Relaxed structures from a DFT study of interstitial O at the Si core of the 90° Shockley partial in SiC (F-43m)

They can include metastable forms and reference structures, such as a clean host or a free molecule. Learned potentials proposed many of the starting structures, and made any amorphous part.

The defect in the dipole's cell (C288OSi288, charge +1, net moment 1 μB), relaxed in r2SCAN:
577
Lattice="15.0888 -15.1411 0.0158 16.9147 15.1411 -0.0209 0 0 12.3218" pbc="T T T"
C 8.428 -7.89 0.015
Si 20.903 -7.264 0.005
Si 15.598 -7.244 0.006
C 20.92 -5.389 0.01
C 15.626 -5.348 0.006
Si 22.692 -4.792 0.027
Si 6.561 -4.724 0.009
Si 17.42 -4.732 0.006
C 22.745 -2.906 0.028
C 27.835 -2.912 0.007
C 6.47 -2.828 0.009
C 17.527 -2.839 0.005
Si 2.856 -2.201 0.003
C 14.406 -0.271 0.034
Si 16.193 0.345 0.03
Si 6.066 0.357 0.006
C 16.334 2.237 0.012
C 27.271 2.162 0.003
Si 12.874 2.926 0.003
Si 18.124 2.857 0.006
C 18.171 4.745 0.006
C 23.551 4.676 0.029
C 12.877 4.781 0.01
Si 25.35 5.326 0.005
Si 9.349 5.388 0
Si 14.646 5.4 0.007
Si 19.962 5.357 0.008
C 9.338 7.239 0.007
C 14.633 7.27 0.01
C 19.959 7.252 0.003
Si 11.099 7.858 0.026
Si 16.398 7.9 0.002
Si 21.742 7.876 0.006
C 16.35 9.783 -0.004
C 21.7 9.777 -0.005
Si 12.817 10.362 0.007
Si 18.112 10.413 -0.009
Si 23.553 2.752 0.067
C 11.073 9.717 0.051
Si 24.516 -2.324 0.171
C 25.054 -0.5 0.603
C 26.587 -0.49 1.313
Si 8.706 0.522 1.347
C 13.056 -12.927 1.54
Si 14.817 -12.288 1.54
C 14.737 -10.395 1.544
C 20.035 -10.374 1.529
Si 11.128 -9.795 1.55
Si 16.506 -9.768 1.542
C 11.117 -7.873 1.545
C 16.483 -7.878 1.544
C 21.774 -7.891 1.543
Si 18.257 -7.256 1.544
Si 12.91 -7.228 1.541
C 18.281 -5.372 1.546
C 7.525 -5.306 1.544
C 12.928 -5.309 1.533
Si 20.059 -4.759 1.55
Si 9.338 -4.671 1.514
Si 14.744 -4.707 1.541
C 20.142 -2.874 1.545
C 14.835 -2.808 1.536
C 9.373 -2.744 1.466
Si 16.682 -2.197 1.541
Si 11.284 -2.144 1.516
C 22.178 -0.387 1.495
C 11.705 -0.281 1.498
Si 3.471 0.341 1.545
Si 18.795 0.313 1.515
Si 30.174 0.319 1.499
Si 13.511 0.361 1.541
C 3.265 2.227 1.523
C 13.665 2.239 1.546
C 18.985 2.202 1.54
C 8.456 2.331 1.503
Si 20.814 2.804 1.54
Si 4.987 2.9 1.51
Si 10.226 2.923 1.532
Si 15.452 2.867 1.546
C 15.503 4.748 1.546
C 20.854 4.708 1.546
C 26.244 4.668 1.538
C 10.231 4.775 1.542
Si 6.7 5.394 1.514
Si 17.284 5.376 1.543
C 22.658 7.248 1.548
C 17.285 7.264 1.542
Si 19.063 7.892 1.54
C 19.022 9.786 1.535
Si 15.45 10.402 1.536
Si 20.798 10.425 1.534
C 15.358 12.287 1.52
Si 17.095 12.935 1.516
C 16.893 14.828 1.496
Si 23.543 -7.297 1.558
Si 7.532 -7.239 1.557
C 23.535 -5.45 1.565
Si 25.283 -4.837 1.629
C 3.796 -2.82 1.552
Si 21.92 -2.277 1.558
Si 26.956 -2.326 1.554
Si 5.571 -2.152 1.562
C 5.307 -0.262 1.583
C 16.977 -0.313 1.557
Si 26.273 2.729 1.551
Si 22.658 5.325 1.568
Si 11.994 5.387 1.552
C 11.985 7.246 1.562
Si 13.742 7.881 1.551
C 13.703 9.755 1.55
C 25.255 -2.995 1.716
C 24.392 2.105 1.658
Si 23.926 0.23 1.871
Si 8.572 -2.119 3.044
C 9.113 -0.292 2.965
C 29.275 -0.33 3
Si 21.355 0.265 3.026
Si 27.4 0.269 2.958
Si 7.576 2.964 3.044
C 15.714 -12.92 3.081
Si 17.464 -12.284 3.083
C 12.048 -10.409 3.087
C 17.394 -10.399 3.084
Si 13.829 -9.766 3.083
Si 19.15 -9.764 3.082
C 8.433 -7.884 3.095
C 13.808 -7.863 3.083
C 19.128 -7.892 3.086
Si 20.892 -7.281 3.086
Si 10.223 -7.225 3.087
Si 15.596 -7.244 3.084
C 20.896 -5.423 3.09
C 10.233 -5.295 3.078
C 15.622 -5.349 3.083
Si 22.662 -4.851 3.098
Si 12.05 -4.682 3.088
Si 17.417 -4.736 3.086
Si 6.63 -4.646 3.089
C 22.67 -3.025 3.094
C 27.837 -2.9 3.101
C 12.125 -2.775 3.095
C 17.516 -2.847 3.084
C 6.622 -2.671 3.083
Si 2.841 -2.2 3.079
Si 13.992 -2.176 3.091
Si 19.318 -2.228 3.082
C 2.605 -0.308 3.064
C 14.262 -0.291 3.11
C 19.563 -0.34 3.068
Si 0.811 0.327 3.056
Si 16.104 0.334 3.09
Si 10.872 0.358 3.098
C 11.032 2.234 3.074
C 16.293 2.219 3.085
C 21.672 2.154 3.101
C 27.248 2.168 3.062
C 5.827 2.35 3.063
Si 18.101 2.844 3.079
Si 29.034 2.828 3.056
Si 12.803 2.866 3.087
C 12.851 4.74 3.09
C 18.162 4.737 3.081
C 23.549 4.68 3.129
C 7.582 4.806 3.056
Si 25.352 5.328 3.085
Si 9.349 5.389 3.083
Si 14.622 5.371 3.087
Si 19.96 5.357 3.084
C 9.339 7.243 3.088
C 14.623 7.249 3.088
C 19.969 7.263 3.079
Si 11.103 7.848 3.107
Si 16.389 7.886 3.082
Si 21.762 7.901 3.083
C 11.082 9.699 3.132
C 16.345 9.772 3.076
C 21.744 9.826 3.072
Si 12.815 10.362 3.095
Si 18.106 10.407 3.071
C 18.004 12.296 3.058
Si 14.452 12.922 3.051
Si 6.004 0.499 3.182
Si 23.543 2.756 3.187
Si 24.351 -2.351 3.268
C 23.849 -0.518 3.733
Si 8.097 0.516 4.279
C 22.315 -0.508 4.409
C 26.734 -0.378 4.544
C 13.038 -12.93 4.617
Si 14.806 -12.291 4.621
C 14.73 -10.396 4.626
C 20.032 -10.371 4.634
Si 11.146 -9.771 4.63
Si 16.501 -9.768 4.626
C 11.127 -7.857 4.628
C 16.478 -7.879 4.628
C 21.775 -7.886 4.63
Si 18.253 -7.26 4.628
Si 23.544 -7.291 4.645
Si 7.533 -7.236 4.635
Si 12.919 -7.228 4.628
C 18.274 -5.379 4.629
C 23.538 -5.436 4.649
C 7.529 -5.304 4.63
C 12.943 -5.323 4.63
Si 20.052 -4.775 4.629
Si 9.338 -4.66 4.633
Si 14.752 -4.715 4.629
C 20.127 -2.901 4.625
C 3.781 -2.836 4.612
C 14.853 -2.822 4.631
C 9.372 -2.732 4.641
Si 21.901 -2.334 4.615
Si 26.951 -2.27 4.631
Si 5.546 -2.153 4.61
Si 16.68 -2.202 4.626
C 5.144 -0.289 4.633
C 16.933 -0.316 4.621
Si 3.398 0.332 4.62
Si 18.751 0.315 4.604
Si 30.143 0.315 4.561
C 3.254 2.227 4.613
C 13.64 2.23 4.634
C 18.959 2.204 4.619
C 8.443 2.319 4.563
Si 20.788 2.817 4.622
Si 26.344 2.809 4.635
Si 4.979 2.904 4.618
Si 10.2 2.89 4.618
Si 15.431 2.855 4.625
C 15.494 4.739 4.626
C 20.843 4.717 4.627
C 26.28 4.715 4.62
C 10.222 4.755 4.622
Si 22.649 5.337 4.648
Si 6.699 5.398 4.608
Si 11.985 5.372 4.634
Si 17.277 5.368 4.622
C 11.981 7.235 4.643
C 17.281 7.256 4.621
C 22.656 7.255 4.628
Si 13.74 7.871 4.63
Si 19.061 7.884 4.619
C 13.702 9.743 4.628
C 19.018 9.777 4.61
Si 15.446 10.399 4.614
Si 20.794 10.416 4.609
C 15.35 12.288 4.596
Si 17.086 12.933 4.592
C 16.871 14.828 4.567
Si 25.292 -4.827 4.686
C 25.271 -2.976 4.74
Si 11.262 -2.138 4.668
C 11.557 -0.258 4.738
Si 13.423 0.355 4.667
C 24.565 2.141 4.739
Si 24.991 0.258 4.952
C 7.792 -0.269 5.956
Si 21.529 0.255 6.045
Si 8.274 -2.12 6.102
C 19.651 -0.342 6.096
C 29.357 -0.334 6.121
Si 0.79 0.323 6.146
Si 6.01 0.34 6.133
Si 27.565 0.266 6.079
C 5.884 2.237 6.136
C 21.704 2.154 6.136
Si 7.6 2.924 6.123
C 7.584 4.778 6.141
Si 18.103 10.405 6.147
C 17.998 12.293 6.133
Si 14.458 12.912 6.139
C 15.708 -12.922 6.163
Si 17.461 -12.286 6.168
C 12.052 -10.405 6.17
C 17.395 -10.398 6.168
Si 13.831 -9.764 6.17
Si 19.152 -9.759 6.173
C 8.433 -7.881 6.175
C 13.809 -7.862 6.172
C 19.135 -7.882 6.172
Si 20.904 -7.267 6.173
Si 10.224 -7.226 6.172
Si 15.596 -7.243 6.171
C 20.919 -5.392 6.174
C 10.239 -5.299 6.171
C 15.623 -5.348 6.174
Si 22.692 -4.794 6.188
Si 6.574 -4.706 6.164
Si 12.057 -4.688 6.18
Si 17.418 -4.734 6.169
C 22.746 -2.908 6.188
C 27.834 -2.914 6.167
C 6.49 -2.814 6.151
C 12.145 -2.788 6.196
C 17.522 -2.844 6.165
Si 2.833 -2.206 6.152
Si 14.003 -2.18 6.18
Si 19.331 -2.224 6.156
C 2.582 -0.316 6.159
C 14.292 -0.298 6.175
Si 16.109 0.334 6.154
C 16.294 2.219 6.161
C 27.271 2.161 6.164
C 11.068 2.32 6.186
Si 18.098 2.846 6.156
Si 23.554 2.754 6.224
Si 29.044 2.837 6.151
Si 12.827 2.898 6.176
C 18.158 4.735 6.163
C 23.552 4.68 6.187
C 12.865 4.762 6.176
Si 25.352 5.331 6.163
Si 9.349 5.378 6.162
Si 14.63 5.382 6.168
Si 19.954 5.352 6.165
C 9.339 7.232 6.166
C 19.957 7.249 6.162
C 14.627 7.257 6.169
Si 11.099 7.854 6.184
Si 16.39 7.889 6.161
Si 21.745 7.88 6.165
C 11.072 9.715 6.21
C 16.343 9.773 6.154
C 21.708 9.78 6.151
Si 12.816 10.359 6.166
Si 24.516 -2.325 6.331
Si 10.873 0.488 6.405
C 25.056 -0.501 6.763
Si 8.677 0.478 7.421
C 26.588 -0.491 7.474
Si 18.801 0.313 7.648
C 8.484 2.323 7.648
C 13.053 -12.929 7.704
Si 14.814 -12.289 7.706
C 14.735 -10.397 7.708
C 20.043 -10.403 7.705
Si 11.127 -9.796 7.711
Si 16.504 -9.768 7.708
C 11.118 -7.875 7.709
C 16.483 -7.879 7.709
C 21.776 -7.904 7.712
Si 18.256 -7.256 7.711
Si 23.542 -7.302 7.718
Si 7.531 -7.241 7.715
Si 12.912 -7.232 7.717
C 23.534 -5.454 7.725
C 18.281 -5.371 7.71
C 7.515 -5.31 7.705
C 12.934 -5.317 7.728
Si 20.059 -4.76 7.712
Si 14.747 -4.71 7.719
Si 9.319 -4.634 7.693
C 20.142 -2.874 7.704
C 3.757 -2.847 7.693
C 14.845 -2.812 7.728
C 9.314 -2.65 7.671
Si 21.92 -2.277 7.717
Si 26.956 -2.327 7.715
Si 5.518 -2.203 7.686
Si 16.689 -2.195 7.705
Si 11.278 -2.117 7.738
C 22.177 -0.387 7.65
C 5.237 -0.314 7.681
C 16.989 -0.312 7.665
Si 3.441 0.323 7.686
Si 30.169 0.317 7.667
Si 13.555 0.363 7.739
C 3.272 2.216 7.687
C 13.68 2.246 7.715
C 18.988 2.202 7.684
Si 26.273 2.729 7.71
Si 20.816 2.803 7.692
Si 5.012 2.859 7.682
Si 10.228 2.942 7.715
Si 15.462 2.87 7.705
C 20.853 4.706 7.702
C 26.244 4.668 7.697
C 10.233 4.789 7.718
C 15.506 4.75 7.708
Si 22.657 5.322 7.726
Si 6.706 5.375 7.689
Si 11.996 5.396 7.713
Si 17.285 5.375 7.703
C 22.656 7.243 7.707
C 11.985 7.252 7.721
C 17.281 7.26 7.702
Si 13.743 7.884 7.71
Si 19.057 7.883 7.699
C 13.702 9.756 7.709
C 19.008 9.774 7.69
Si 15.448 10.401 7.695
Si 20.778 10.402 7.686
C 15.355 12.285 7.68
Si 17.091 12.932 7.676
C 16.883 14.825 7.671
Si 25.282 -4.838 7.788
C 24.391 2.105 7.815
C 25.255 -2.996 7.876
C 11.775 -0.268 7.87
Si 23.925 0.23 8.029
C 7.927 -0.262 9.059
Si 27.399 0.268 9.122
C 15.721 -12.924 9.243
Si 17.473 -12.292 9.243
C 12.048 -10.413 9.248
C 17.397 -10.406 9.246
Si 13.829 -9.771 9.247
Si 19.155 -9.778 9.244
C 13.811 -7.87 9.25
C 19.13 -7.901 9.248
Si 20.893 -7.286 9.249
Si 10.217 -7.229 9.244
Si 15.597 -7.246 9.249
C 10.214 -5.296 9.239
Si 6.562 -4.722 9.244
Si 17.42 -4.732 9.249
C 6.47 -2.823 9.225
C 17.524 -2.841 9.246
Si 2.838 -2.21 9.237
Si 8.247 -2.15 9.184
Si 19.324 -2.223 9.241
C 2.626 -0.317 9.233
C 14.438 -0.268 9.246
C 19.564 -0.334 9.217
C 29.274 -0.331 9.167
Si 0.822 0.324 9.225
Si 6.103 0.342 9.176
Si 16.219 0.346 9.217
Si 21.356 0.267 9.181
C 5.905 2.226 9.214
C 16.344 2.238 9.237
C 27.246 2.167 9.223
Si 29.033 2.826 9.218
Si 7.627 2.888 9.208
Si 18.132 2.854 9.231
C 18.174 4.743 9.24
C 7.595 4.757 9.229
Si 25.35 5.323 9.245
Si 9.346 5.395 9.246
Si 14.646 5.4 9.248
Si 19.964 5.353 9.242
C 19.959 7.249 9.239
C 14.631 7.268 9.248
Si 16.396 7.897 9.242
Si 21.742 7.873 9.243
C 16.345 9.779 9.236
C 21.698 9.775 9.229
Si 18.105 10.407 9.23
C 18.002 12.295 9.218
Si 14.454 12.922 9.213
C 8.427 -7.892 9.255
C 15.628 -5.352 9.251
C 20.896 -5.426 9.251
Si 22.662 -4.852 9.258
Si 12.033 -4.668 9.272
C 22.669 -3.025 9.254
C 27.838 -2.899 9.262
C 12.072 -2.735 9.314
Si 14.001 -2.146 9.28
C 21.673 2.154 9.257
C 11.105 2.297 9.271
Si 23.542 2.754 9.345
Si 12.877 2.929 9.251
C 23.547 4.675 9.288
C 12.875 4.783 9.254
C 9.335 7.246 9.251
Si 11.102 7.852 9.267
C 11.081 9.701 9.293
Si 12.816 10.364 9.256
Si 24.351 -2.351 9.429
Si 11.237 0.469 9.49
C 23.847 -0.517 9.892
C 22.311 -0.506 10.569
C 26.732 -0.378 10.706
Si 30.15 0.315 10.725
Si 8.563 0.354 10.692
C 8.5 2.248 10.749
C 16.885 14.827 10.734
C 13.041 -12.931 10.778
Si 14.811 -12.294 10.781
C 14.732 -10.4 10.786
C 20.047 -10.403 10.78
Si 11.145 -9.774 10.788
Si 16.502 -9.772 10.785
C 11.126 -7.862 10.783
C 16.481 -7.882 10.788
C 21.777 -7.897 10.789
Si 7.509 -7.27 10.797
Si 18.254 -7.26 10.785
Si 23.543 -7.29 10.806
Si 12.918 -7.231 10.787
C 7.47 -5.368 10.787
C 18.277 -5.377 10.788
C 23.537 -5.435 10.811
C 12.944 -5.324 10.786
Si 20.053 -4.772 10.788
Si 25.292 -4.826 10.848
Si 9.252 -4.723 10.773
Si 14.753 -4.712 10.788
C 20.128 -2.896 10.786
C 3.77 -2.842 10.78
C 9.156 -2.843 10.753
C 14.866 -2.816 10.79
Si 21.902 -2.333 10.776
Si 26.951 -2.269 10.792
Si 5.533 -2.199 10.775
Si 10.937 -2.17 10.786
Si 16.697 -2.191 10.787
C 10.206 -0.354 10.785
C 5.3 -0.304 10.756
C 16.983 -0.303 10.789
O 12.333 0.208 10.807
Si 3.48 0.326 10.761
Si 18.781 0.321 10.77
Si 13.913 0.539 10.801
C 3.282 2.216 10.764
C 18.977 2.21 10.782
C 13.799 2.366 10.789
Si 20.796 2.817 10.785
Si 26.342 2.808 10.796
Si 5.02 2.857 10.757
Si 10.224 2.936 10.78
Si 15.542 2.943 10.785
C 20.843 4.713 10.789
C 26.278 4.712 10.781
C 10.227 4.783 10.784
C 15.544 4.8 10.787
Si 22.645 5.325 10.81
Si 6.707 5.381 10.763
Si 11.995 5.394 10.796
Si 17.31 5.4 10.783
C 11.985 7.25 10.805
C 22.639 7.231 10.79
C 17.294 7.278 10.782
Si 13.745 7.882 10.791
Si 19.066 7.892 10.78
C 13.706 9.751 10.79
C 19.015 9.782 10.772
Si 15.45 10.405 10.776
Si 20.785 10.406 10.771
C 15.357 12.292 10.76
Si 17.095 12.935 10.757
C 25.27 -2.975 10.902
C 24.562 2.14 10.901
Si 24.989 0.258 11.113
Si 21.529 0.256 12.215
Si 27.565 0.267 12.239
C 15.719 -12.922 12.319
Si 17.471 -12.29 12.317
C 12.051 -10.405 12.329
C 17.399 -10.401 12.322
Si 13.832 -9.766 12.328
Si 19.155 -9.761 12.314
C 13.811 -7.865 12.327
C 19.136 -7.882 12.322
Si 10.221 -7.237 12.323
C 10.225 -5.319 12.302
Si 12.036 -4.671 12.299
C 12.084 -2.734 12.261
Si 8.247 -2.187 12.305
Si 19.335 -2.221 12.319
Si 13.996 -2.149 12.299
C 2.651 -0.309 12.311
C 7.833 -0.305 12.289
C 19.652 -0.339 12.273
C 29.357 -0.334 12.28
Si 0.824 0.326 12.301
Si 11.028 0.481 12.256
C 5.894 2.241 12.305
C 21.704 2.154 12.303
C 11.106 2.321 12.302
Si 29.045 2.837 12.311
Si 7.611 2.913 12.272
C 7.591 4.77 12.298
C 18.014 12.303 12.302
Si 14.46 12.914 12.301
